Simulation summary

Compound  Symmetry  Functional  Hole mass (harmonic mean over directions) [m_e]
In2O3  Fdd2  PBE+D4  1.071